Calculated properties

When Hf₂SrF₁₀ (C2/c) is calculated with r2SCAN, the first-order pressure coefficient of the electronic gap is 60.0 meV/GPa, the calculated V(dE_g/dV) is -2.57 eV, the calculated volume deformation potential of the minimum direct band gap is -2.57 eV and the K is 42.9 GPa. We ran r2SCAN on ScAuAs₂O₇ (C2) and found that its first-order pressure coefficient of the electronic gap is 4.3 meV/GPa, its calculated V(dE_g/dV) is -0.39 eV and its K is 90.3 GPa. When TiSrF₅ (C2/c) is calculated with r²SCAN+U, the first-order pressure coefficient of the electronic gap is -16.6 meV/GPa, the calculated V(dE_g/dV) is 0.83 eV, the calculated volume deformation potential of the minimum direct band gap is 0.77 eV, the d ln μ/d ln V of the magnetic moment μ is 0.08 and the K is 50.3 GPa. We ran r2SCAN on Na₃BO₃ (P2₁/c) and found that its first-order pressure coefficient of the electronic gap is 91.0 meV/GPa, its calculated V(dE_g/dV) is -5.15 eV, its calculated volume deformation potential of the minimum direct band gap is -5.12 eV and its K is 56.6 GPa. We ran r2SCAN on AlCoNd₃S₇ (P6₃) (remark: 4f levels left out; 4f moments left out) and found that its first-order pressure coefficient of the electronic gap is -48.9 meV/GPa, its calculated V(dE_g/dV) is 3.09 eV, its calculated volume deformation potential of the minimum direct band gap is 3.09 eV, its d ln μ/d ln V of the magnetic moment μ is -0.01 and its K is 63.2 GPa. We ran r2SCAN on AgRhF6 (P-1) and found that its first-order pressure coefficient of the electronic gap is -0.2 meV/GPa, its calculated V(dE_g/dV) is 0.01 eV, its calculated volume deformation potential of the minimum direct band gap is -0.20 eV, its d ln μ/d ln V of the magnetic moment μ is -0.01 and its K is 28.3 GPa.